DFT results

At the r²SCAN ΔSCF level, an O atom (neighbours Zn at 2.05 Å (which has 4 O), In at 2.18 Å (6 O), In at 2.21 Å (5 O), In at 2.29 Å (5 O); 2.87 Å from the defect) at an O vacancy holding one H (charge +1; as H on metal; the missing O was bonded to 1 In, 1 Ga and 2 Zn; nearest metals Zn at 1.9 Å, Ga at 1.9 Å, In at 2.2 Å, Zn at 2.4 Å and In at 3.4 Å) in amorphous In-Ga-Zn oxide (In:Ga:Zn = 1:1:2) (remark: not checked against measurements; a learned potential made the glass; without the cell's charged background, about 0.2 eV higher per unit of positive charge) shows a core-level O 1s binding-energy shift (relative to its element's mean in the defect-free film) of -0.49 eV. At the r²SCAN ΔSCF level, an O atom (neighbours Zn at 1.89 Å (which has 5 O), Zn at 1.95 Å (3 O), In at 2.05 Å (6 O); 2.84 Å from the defect) at an O vacancy holding two H (charge 0; as two H on metals; the missing O was bonded to 3 In and 1 Zn; nearest metals In at 2.1 Å, In at 2.3 Å, Zn at 2.3 Å, In at 2.4 Å and Zn at 2.9 Å) in InGaZnO₄ in the amorphous phase (remark: not checked against measurements; a learned potential made the glass; includes a lasting rearrangement of the glass) shows a core-level O 1s binding-energy shift (relative to its element's mean in the defect-free film) of -0.56 eV. At the RPBE ΔSCF on r²SCAN+rVV10 geometries level, an O atom (in C10H14CuO4; bonded to C and Cu, and to Mo of the surface) of the adsorbed product of the step Cu(acac)2 → Cu(acac)* + acac* on bare Mo(110) (coverage 0.89 per nm²) (remark: not checked against measurements; the product may have lower forms) shows a core-level O 1s binding-energy shift (relative to O bonded to 2 H in gaseous H2O, after adding the adsorbate-free surface's work function) of -4.15 eV. At the LAK ΔSCF on r²SCAN geometries level, an O atom (neighbours Ga at 1.84 Å (which has 4 O), Ga at 1.85 Å (4 O), In at 2.39 Å (4 O); 3.16 Å from the defect) at an O vacancy holding one H (charge -1; as H on metal; the missing O was bonded to 3 In; nearest metals In at 1.6 Å, In at 2.1 Å, Ga at 3.1 Å, In at 3.5 Å and In at 3.6 Å) in amorphous oxide of In and Ga in the atomic ratio 1:1 (remark: not checked against measurements; a learned potential made the glass; it may ionize in a larger cell; metals trap two of the electrons, and in HSE06 such forms are almost never as stable as charge +1; without the cell's charged background, about 0.2 eV higher per unit of positive charge) shows a core-level O 1s binding-energy shift (relative to its element's mean in the defect-free film) of -0.15 eV. According to HSE06 ΔSCF on r²SCAN+rVV10 geometries, an O atom (in C9H21O3Ti; bonded to C and Ti, and to Hf of the surface; one of 2 alike) of the adsorbed product of the step O-H* + Ti(OiPr)4 → O-Ti(OiPr)3* + iPrOH on hydroxylated monoclinic HfO2(-111), with 2.3 terminal OH and 2.3 bridging OH per nm² (coverage 0.76 per nm²) (remark: not checked against measurements; the product may have lower forms) has a core-level O 1s binding-energy shift (relative to O bonded to C and Ti in gaseous Ti(OiPr)4) of -0.06 eV. According to PBEsol ΔSCF on HSE06 geometries, an O atom (bonded to 2 Si at 1.62 to 1.67 Å with an angle of 119°; 1.4 Å from the defect's centre; 1.3 Å into the Si from the interface) at a regular Si-Si bond with added H and NH2 (charge 0; 0.4 Å into the Si from the interface) in a stack of SiO2 on Si(001) (model 2) (remark: atoms' shifts narrowly missed their lab check; one small model of the interface; includes this model's interface dipole) has a core-level O 1s binding-energy shift (relative to the mean line inside the amorphous SiO2 without the defect) of -1.60 eV, an initial-state part of the O 1s shift (relative to the mean line inside the amorphous SiO2 without the defect) of -0.24 eV and a final-state (screening) part of the O 1s shift (relative to the mean line inside the amorphous SiO2 without the defect) of -1.36 eV. At the LAK ΔSCF on r²SCAN geometries level, an O atom (neighbours Zn at 1.83 Å (which has 3 O), Zn at 1.90 Å (4 O), Zn at 1.94 Å (4 O); 2.76 Å from the defect) at an O vacancy holding one H (charge +1; as H on metal; the missing O was bonded to 1 Ga and 2 Zn; nearest metals Ga at 1.9 Å, Zn at 2.0 Å, Zn at 2.6 Å, Zn at 2.8 Å and Zn at 2.9 Å) in amorphous Ga-Zn oxide (Ga:Zn = 1:5) (remark: not checked against measurements; a learned potential made the glass; includes a lasting rearrangement of the glass; without the cell's charged background, about 0.2 eV higher per unit of positive charge) shows a core-level O 1s binding-energy shift (relative to its element's mean in the defect-free film) of -0.42 eV. According to r²SCAN ΔSCF, an O atom (neighbours In at 2.08 Å (which has 5 O), In at 2.14 Å (5 O), In at 2.20 Å (6 O); 2.54 Å from the defect) at interstitial H (charge -1; as H on metal; nearest metals In at 1.9 Å, In at 1.9 Å, In at 2.4 Å, Zn at 2.7 Å and In at 3.0 Å) in non-crystalline In–Ga–Zn oxide with [In]:[Ga]:[Zn] = 10:1:1 (remark: not checked against measurements; a learned potential made the glass; usually not the lowest form at this charge; without the cell's charged background, about 0.2 eV higher per unit of positive charge) has a core-level O 1s binding-energy shift (relative to its element's mean in the defect-free film) of -0.69 eV. At the HSE06 ΔSCF level, an added O atom (bonded to 2 Si at 1.61 to 1.64 Å with an angle of 147°; 0.9 Å into the Si from the interface) at interstitial O (charge 0; 0.9 Å into the Si from the interface) in a stack of Si4O5N2 on Si(001) (remark: atoms' shifts narrowly missed their lab check; one small model of the interface; includes this model's interface dipole) shows a core-level O 1s binding-energy shift (relative to the mean line inside the amorphous Si4O5N2 without the defect) of -1.09 eV. At the PBEsol ΔSCF on r²SCAN+rVV10 geometries level, an O atom (bonded to S, and to Ir of the surface; one of 2 alike) of intact adsorbed SO2 on p(2×2)-O/Ir(111) (0.25 ML, fcc hollow) (surface coverage 0.98 nm⁻²) (remark: not checked against measurements; a bond of the surface opens) shows a core-level O 1s binding-energy shift (relative to O bonded to S in gaseous SO2, after adding the adsorbate-free surface's work function) of -3.58 eV. According to LAK ΔSCF on r²SCAN geometries, an O atom (neighbours Ga at 1.91 Å (which has 5 O), In at 2.12 Å (6 O), In at 2.13 Å (5 O); 2.78 Å from the defect) at an O vacancy (charge 0; the missing O was bonded to 1 In and 2 Ga; nearest metals In at 1.5 Å, Ga at 1.8 Å, Ga at 2.5 Å, Ga at 3.4 Å and Ga at 3.7 Å) in amorphous oxide of In and Ga in the atomic ratio 1:5 (remark: not checked against measurements; a learned potential made the glass) has a core-level O 1s binding-energy shift (relative to its element's mean in the defect-free film) of -0.59 eV. At the r²SCAN ΔSCF on r²SCAN+rVV10 geometries level, an O atom (in a molecule with no bond to the surface; bonded to H and P; donating an H bond to O; one of 2 alike) of intact adsorbed BuPO3H2 on CH₃-terminated amorphous SiO₂ (4.1 Si-CH₃ nm⁻²) (surface coverage 0.69 nm⁻²) (remark: not checked against measurements; one small patch, and a learned potential made the glass) shows a core-level O 1s binding-energy shift (relative to O bonded to H and P in gaseous BuPO3H2) of -1.66 eV, an initial-state part of the O 1s shift (relative to O bonded to H and P in gaseous BuPO3H2) of -0.67 eV and a final-state (screening) part of the O 1s shift (relative to O bonded to H and P in gaseous BuPO3H2) of -0.99 eV. According to HSE06 ΔSCF on r²SCAN+rVV10 geometries, an O atom (in H2O4Ru; bonded to H and Ru, and to Si of the surface; one of 2 alike) of reacted RuO4 (split into Ru (on Si), 2 × OH (with H from the slab, on Si) and 2 × O (on Si)) on H-terminated Si(111) (one H per top-layer Si atom) (surface coverage 0.87 nm⁻²) (remark: not checked against measurements; other products may be lower) has a core-level O 1s binding-energy shift (relative to O bonded to Ru in gaseous RuO4) of -1.98 eV. At the RPBE ΔSCF on r²SCAN+rVV10 geometries level, an O atom (in C9H9O3Ru; bonded to C) of the adsorbed product of the step Ru(dmbd)(CO)3 → C9H9O3Ru* + H* (Ru(dmbd)(CO)3 dissociates at a C-H bond of one of the diene's methyls; dmbd = 2,3-dimethylbutadiene) on Ru(0001), with a quarter layer of O in hcp hollows (2×2) (coverage 0.99 per nm²) (remark: not checked against measurements; the product may have lower forms) shows a core-level O 1s binding-energy shift (relative to O bonded to C in gaseous Ru(dmbd)(CO)3, after adding the adsorbate-free surface's work function) of -0.90 eV. At the PBEsol ΔSCF on HSE06 geometries level, an O atom (bonded to 2 Si at 1.64 to 1.65 Å with an angle of 167°; 2.6 Å into the amorphous SiO2 from the Si/SiO2 interface at the channel's lower face) in a stack of Hf₀.₅Zr₀.₅O₂/SiO₂ gate stack on Si(001) (remark: atoms' shifts narrowly missed their lab check; one small model of the interface) shows a core-level O 1s binding-energy shift (relative to the mean line inside the amorphous SiO2 on the channel's upper face) of 0.15 eV, an initial-state part of the O 1s shift (relative to the mean line inside the amorphous SiO2 on the channel's upper face) of 0.33 eV and a final-state (screening) part of the O 1s shift (relative to the mean line inside the amorphous SiO2 on the channel's upper face) of -0.18 eV. According to r²SCAN ΔSCF on HSE06 geometries, an O atom (bonded to 2 Al at 1.71 to 1.73 Å with an angle of 140°; 1.5 Å into the amorphous Al2O3 from the interface at the N face (000-1) of GaN) in a stack of GaN(0001)–Al₂O₃ interface structure (remark: atoms' shifts narrowly missed their lab check; one small model of the interface; the glass has partly ordered) has a core-level O 1s binding-energy shift (relative to the mean line inside the amorphous Al2O3) of -1.48 eV.